First-principles data

Calculations on CdZnCr3O8 (P63mc) with PBE+U yield an average volume per atom of 11.7 Å^3/atom.